* wurtzite gallium nitride (space group P6$_{3}$mc, no. 186), Al–B complex ($\mathrm{Al_{Ga}}$–$\mathrm{B_{Ga}}$), charge +1, spin 1/2, about Cs symmetry, nucleus: Ga with 4 N at 1.93 to 2.05 Å, 5.21 Å from the atom with the most spin: DFT-HSE06 (remark: the isotropic part lacks core polarization) smallest-magnitude principal value of the ⁶⁹Ga hyperfine tensor -4.65 MHz, ⁶⁹Ga principal hyperfine coupling constant (second largest in magnitude) -8.34 MHz, gallium-69 hyperfine parameter along the principal axis of strongest coupling -8.40 MHz